DFT results

Q: What does r2SCAN+SOC give for orthorhombic Al2 Bi1 P1 in Pmc2_1, No. 26 (remark: doubtful: it includes the strain energy of another functional's geometry)?
A: The enthalpy of formation is -0.27 eV atom⁻¹.

Q: What does GGA-PBEsol give for β-NiAl?
A: The electronic DOS in a window of about ±0.2 eV centered on the Fermi energy is 0.412 states/eV per atom and the average Fermi velocity is 7.036 10⁵ m/s.

Q: What does HSE give for Bi2WO6 in Aea2 (-2.25% uniaxial strain along [010], other dimensions held)?
A: The calculated direct gap E_g,dir is 3.207 eV.

Task: estimate the r²SCAN result for tetragonal Mg1 Rb2 Se4 Sn1 in I-4, No. 82.
Answer: mean atomic volume 33.5 A^3/atom

Q: What does r²SCAN give for rhombohedral Cs4 Sb2 Zn1 in R-3m, No. 166?
A: The mean atomic volume is 53.4 A^3/atom.

Q: What does PET-OMat-S (machine-learned potential) give for hexagonal Hg1 La1 Si1 in P6_3/mmc, No. 194?
A: The polycrystalline shear modulus in the Voigt-Reuss-Hill approximation is 44.61 GPa, the Young's modulus (Voigt–Reuss–Hill average) is 110.8 GPa, the elastic tensor component C11 is 143.0 GPa, the elastic tensor component C12 is 49.45 GPa, the elastic tensor component C13 is 46.57 GPa and the elastic tensor component C33 is 90.73 GPa.

Task: estimate the SevenNet-l3i5 (machine-learned potential) result for hexagonal Ag3 Pt2 Sr1 in P6/mmm, No. 191.
Answer: elastic tensor component C44 39.51 GPa, Hill-averaged Poisson ratio 0.324, longitudinal wave velocity of the polycrystalline aggregate 3.532 km s⁻¹, polycrystalline shear wave velocity 1.804 km s⁻¹ and Debye temperature from elastic constants 218.0 K

Task: estimate the mTASK result for trigonal Al1 As2 In5 P4 in P3m1, No. 156.
Answer: CBM effective mass 0.13 m₀